Simulation summary

PBEsol predicts that Si<sub>2</sub>C<sub>3</sub> (R3m) (at 12 GPa) has a volume per atom of 8.9 Å³/atom.